DFT results

compound, symmetry, system, theory, remark, Marcus barrier height for hole trapping at the defect with charge 0 [eV]
monoclinic HfO2, P21/c, "Tc on Hf's site, net spin 2 μB at charge +1 and 3 μB at charge 0", DD-r2SCAN, "the host also self-traps holes; such barriers missed their lab check, and real ones can be far lower", 0.07